Computed values

At the r²SCAN+rVV10 level, (HF)₃(NF₃) (space group No. 4) shows an atomic volume of 10.8 Å³/atom.
According to optB86b-vdW, Tl5BiGe2I12 (space group R3) has an atomic volume of 41.5 Å³/atom.